Crystal, Symmetry, Theory, Density of states within about 0.4 eV of the Fermi energy [states/eV per atom]
PdPt5Ga2, I4/mmm, GGA-PBE, 0.656
YTaMo4, F-43m, GGA-PBE, 0.636